Calculated properties

[r2SCAN meta-GGA] tetragonal Hf2TaVC4 [No. 139]: density = 11.69 g/cm³, mean distance to the nearest neighbour = 2.237 Å, lattice constant a = 4.495 Å, lattice constant c = 8.953 Å, mean distance from the V site to its 6 nearest neighbours = 2.247 Å
[GGA-PBEsol] Ga2GeSe [I-42d]: elastic constant C33 = 88.92 GPa, elastic constant C44 = 40.66 GPa, highest zone-centre vibration of the computed cell = 289.4 cm⁻¹, Poisson's ratio (Hill average) = 0.264, longitudinal speed of sound in a polycrystal = 4.423 km/s, transverse speed of sound in a polycrystal = 2.506 km/s
[GGA-PBEsol] monoclinic BaAg2SiS2Te2 [No. 5], under biaxial strain of +2.4% in the (001) plane, other dimensions fixed (remark: doubtful): mean electronic relative permittivity = 8.208, long-wavelength refractive index (mean over directions) = 2.865
[revPBE0] Rb2NaKH4 [Cmmm]: elastic Debye temperature = 215.7 K